With DFT-HSE06, we obtain for trigonal CsLiUBr₆ (P3̄1c) a computed smallest direct band-gap energy Eg,dir of 3.13 eV.